Calculated properties

delta-TaN [Fm-3m] by r2SCAN -> density ρ 15.24 g/cm³, E_hull (compound itself excluded from the hull) 395 meV/atom, cohesive energy per atom 7.30 eV/atom, density of states at the Fermi level 0.36 per eV per atom [lab value: density 15.6 g/cm³ (δ, fcc); TaN (hexagonal, P-62m): cohesive energy 7.8 eV per atom (atomization enthalpy at 298 K, thermochemical cycle)]